First-principles data

We ran DFT (r2SCAN) on monoclinic Co-Pt-Cu compound Co3Pt2Cu7 (P2/m, monoclinic) and found that its magnetic moment per atom is 0.52 μ_B/atom. We ran r2SCAN+rVV10 on orthorhombic LaCrCl3F3 (Fmm2, orthorhombic) and found that its largest local magnetic moment (spin contribution) is 2.527 μB. When UPb2TeO8 (P21/c) is calculated with hybrid DFT (HSE06), the computed widest gap in the density of states around E_F is 3.445 eV and the computed electronic gap between occupied and empty levels is 3.445 eV. When Cl replacing S (Cl_S) (site 2 of 2) in orthorhombic silver aluminum sulfide (Pna2_1, orthorhombic) (1 out of 16) is calculated with optB88-vdW (remark: doubtful: it includes the strain energy of another functional's geometry), the ΔE_sub is 1.66 eV. We ran HISS+SOC on hexagonal titanium palladium germanide TiPdGe (P-62m, hexagonal) and found that its density of electronic states g(E) within roughly 0.4 eV on either side of the Fermi level is 0.302 states/eV per atom. We ran PET-OMat-S (machine-learned potential) on Pt substituting for Si in chalcopyrite ZnSiP2 (I-42d) (1 in 10) and found that its ΔE_sub is 1.54 eV. When monoclinic Sr2AgPdNi4Au4 (C2, monoclinic) is calculated with WC (remark: doubtful: it includes the strain energy of another functional's geometry), the formation energy is -0.22 eV atom⁻¹. We ran vdW-DF-cx on a two-dimensional (2D) nanosheet of trigonal iridium nickel selenide IrNi3Se8 (P-3m1, trigonal) (2 monolayers) and found that its work function Φ is 5.31 eV. We ran hybrid DFT (HSE06) on a (010) slab of monoclinic Y-Cu-In compound Y4CuIn (P2_1/m, monoclinic) (3.5 Å thin film) and found that its ionisation energy is 2.79 eV. We ran DFT (r2SCAN) on Se replacing Sb (Se_Sb) (site 4 of 4) in rhombohedral indium gallium antimonide InGa5Sb6 (R3, rhombohedral) (1 out of 24) (remark: doubtful) and found that its ΔE_sub is 0.18 eV. We ran DFT-PBEsol on a (110) slab of tetragonal Ni-Au compound NiAu (P4/nmm, tetragonal) (8.0 Å thin film) and found that its density of electronic states g(E) within roughly 0.2 eV on either side of the Fermi level is 1.246 states/eV per atom and its largest local magnetic moment (spin contribution) is 0.656 μB. When Ca replacing La (Ca_La) in rhombohedral lanthanum copper aluminum silicide La2CuAl6Si4 (R-3m, rhombohedral) (1 out of 8) is calculated with DFT-PBEsol, the ΔE_sub is 0.59 eV.